First-principles data

r²SCAN+D3(BJ)-ATM predicts that tetragonal ScTiAl6 (P4/mmm) has a density of states within about 0.4 eV of the Fermi level of 0.403 states/eV per atom.
HISS predicts that a two-dimensional (2D) nanosheet of CaMgP2Se6 has an ionization energy of 7.2 eV.
LAK predicts that rhombohedral GaAl3As2Sb2 (R3m) has a calculated widest gap near the Fermi level of 0.463 eV and a calculated gap between filled and empty levels of 0.463 eV.
hybrid DFT (HSE06) predicts that a (110) slab of tetragonal Pt4PdNi5 (P4/mmm) (7.6 Å slab) (remark: doubtful: it includes the strain energy of another functional's geometry) has a surface energy of 1.7 J/m2.
DFT (r2SCAN) predicts that a neutral Ti vacancy (V_Ti) (site 1 of 2) in tetragonal ordered Zr0.2Ti0.8Fe (P4/mmm) (calculated in a cell of 40 atoms) has a mean outward shift of the defect site's first shell of neighbours of 0.038 Å and a largest shift of a host atom of 0.200 Å.
DFT (PBEsol) gives Zn substituting for Pt in BaPt4Ge12 (Im-3) (1 in 8) (remark: doubtful) a substitution energy of 1.7 eV.
DFT-LDA gives a (100) slab of tetragonal Fe4Co3 (I4/mmm) (7.0 Å slab) (remark: doubtful: it includes the strain energy of another functional's geometry) a surface energy of 3.5 J/m2.
DFT (r2SCAN) predicts that Cd substituting for Si (site 3 of 7) in 21R-SiC (R3m) (4.76% Cd) has a lattice constant a of 3.101 Å, a lattice constant c of 53.34 Å, a mean distance from the doped site to its 4 nearest neighbours of 2.182 Å and a change in volume per atom of 2.409 %.
r²SCAN+D3(BJ) predicts that a Se atom occupying a Te lattice site (Se_Te) (site 2 of 2) in hexagonal ScTe (P63/mmc) (1 out of 16) has a density of states within about 0.4 eV of the Fermi level of 0.644 states/eV per atom.
HSE03 predicts that a (010) slab of orthorhombic CuPS (Pnma) (3.5 Å slab) (remark: doubtful: this k-mesh is coarse for a metal) has an electron affinity of 3.9 eV.
DFT (r2SCAN) gives a (11-20) slab of trigonal TlNiGaF6 (P312) (5.2 Å slab) an ionization energy of 6.2 eV.
r²SCAN+rVV10 predicts that a (010) slab of orthorhombic CoNiAs (Pnma) (3.5 Å slab) has a work function of 4.5 eV.